Calculated properties

[HSE06] tetragonal ordered CdS₀.₂Te₀.₈ in I4̄m2: computed minimum direct energy gap = 1.421 eV
[PBEsol] monoclinic ordered Pb₂GeTe₀.₅Se₂.₅ in C2/m: mean bond length at the Te site for 6-fold coordination = 3.094 Å, mean bond length at the Se site for 6-fold coordination = 2.977 Å
[PBEsol] Cr3MnGa2 in P4mm, neutral Cr-on-Mn antisite, 24-atom cell: density of states within about 0.4 eV of the Fermi energy = 0.784 states/eV per atom
[PBEsol+DMFT] monoclinic ZrTiC in C2/m: computed band-gap energy = 0.00 eV